Crystal & Space group & Functional & Result \\
\hline
S1 Sc6 Se2 Te3 & C2 & PET-OMAD-S (machine-learned potential) & E$_{f}$ -1.49 eV per atom \\
Cr1 Mo4 & I4/m & r2SCAN & electronic density of states near the Fermi level (within about 0.4 eV) 0.655 states/eV per atom \\